First-principles data

Formula	Theory	Remark	0 K thermochemical limit for the reaction [eV]
gas-phase ion-pair dissociation e⁻ + TaH2Cl3 → TaHCl3⁺ + H⁻ + e⁻	ωB97M-V//ωB97X-D3(BJ)	not checked against measurements	9.16